Calculated properties

At the DFT (PBEsol) level, Cu3N (Pm-3m) (-3.6% uniaxial strain along [001]) shows a minimum optical phonon frequency ω_min at the Γ point (imaginary modes negative) of 81.82 cm-1. According to DFT (PBE), TaRu₂Al (P4/mmm) (+3.6% shear, axes [100] and [001]) has a minimum optical phonon frequency ω_min at the Γ point (imaginary modes negative) of 133.1 cm-1.